DFT results

## AlMo (space group Fd-3m, cubic)
PET-OMAD-S (machine-learned potential) results
compression modulus: 189 GPa

## In5NP3As (space group Imm2, orthorhombic)
SevenNet-l3i5 (machine-learned potential) results
remark: without LO-TO splitting
highest Γ-point phonon frequency: 387 cm-1

## Al2InNiAu2Ti3 (space group Amm2, orthorhombic)
r2SCAN results
E_form: -0.48 eV/atom

## Mn3Al2Nb (space group P4/mmm, tetragonal), cell parameters taken from HfAl2Mn3
LDA (VWN) results
density of electronic states g(E) within roughly 0.2 eV on either side of the Fermi level: 1.182 states/eV per atom
spin polarization ratio near the Fermi energy: -53.69 %

## NbAlMg2O6 (space group Fm-3m, cubic)
N12-SX results
mean atomic volume: 10.7 Å3/atom

## In4CuP4Se (space group R3m, rhombohedral)
PBEsol results
lowest ω_opt(Γ) (< 0 if imaginary): 30.23 cm-1

## Co5Mg (space group P-62m, hexagonal), cell parameters taken from MgRh5
PBEsol results
theoretical energy gap: 0.00 eV

## Rb2HfBr6 (space group I4/m)
PBEsol results
mean atomic volume: 33.2 Å3/atom

## CaIrO3-type magnesium metasilicate, -1% strain applied along the [010] axis
SCAN+rVV10 results
theoretical minimum vertical band gap: 6.119 eV
measured: unstrained MgSiO3 (enstatite, Pbca): band gap = 8.8 eV (300 K, normal-incidence specular reflectance)

## K4RbCsTe2H2 (space group I4/mmm, tetragonal)
mTASK results
remark: doubtful
m_h* (harmonic average over directions): 1.073 mₑ

## Cs2KAl3Bi3H3 (space group R3)
TM results
average electron effective mass: 0.07 mₑ

## γ-Ge3N4 (space group Fd-3m), +3% uniaxial strain along [111]
LDA results
theoretical minimum vertical band gap: 1.693 eV

## Ga3N2As (space group P3m1, trigonal), ε_biax = -1% in the (10-10) plane
PBEsol results
mean atomic volume: 14.4 Å3/atom

## Zn3Ag2Sc (space group P6/mmm, hexagonal)
PET-MAD-S 1.6 (machine-learned potential) results
C44: 36.23 GPa
Voigt-Reuss-Hill Poisson ratio ν_VRH: 0.287
polycrystalline P-wave velocity: 4.400 km/s
transverse elastic wave velocity in the polycrystal: 2.406 km/s
Θ_D (elastic): 311.2 K

## WCd2MgO6 (space group R3, rhombohedral), cell parameters taken from MgZn2WO6
PBEsol results
lowest ω_opt(Γ) (< 0 if imaginary): 53.29 cm-1

## Ag2SrBaP2 (space group P-3m1, trigonal), ε_biax = -1.2% in the (0001) plane
PBEsol results
mean atomic volume: 23.6 Å3/atom